| Compound | Symmetry | System | Method | Remark | Result |
|---|---|---|---|---|---|
| zircon-type scandium vanadate | I41/amd, tetragonal | interstitial Sc (Sc_i) | DFT-HSE06 | further charges may be stable | ZPL (h⁺ capture at q = +2) 2.44 eV; Franck–Condon relaxation energy on hole trapping by the +2 charge state 1.30 eV; average phonon energy for hole capture in charge state +2 80 meV; lower bound on the electron–phonon coupling strength (Huang–Rhys S) for hole capture at defect charge +2 16.3; classical barrier ΔEb for non-radiative hole capture in the +2 charge state 0.25 eV; luminescence band maximum for radiative capture of a hole by the defect with charge +2 1.14 eV |
| antiperovskite Fe3PdN (111) | - | top layer Fe3Pd, then N | DFT-r2SCAN | - | E_vac − EF 4.72 eV |